DFT results

Within r²SCAN, ordered SrMg$_{2}$Sn$_{0.5}$Ge$_{1.5}$ (C222) is found to have a lattice constant a of 6.501 Å, a lattice constant b of 6.532 Å and a lattice constant c of 11.49 Å.

A (0001) slab of Ag$_{3}$Ga$_{2}$ (with a thickness of about 11 Å) was studied in GGA-PBEsol, where its theoretical band gap equals 0.00 eV.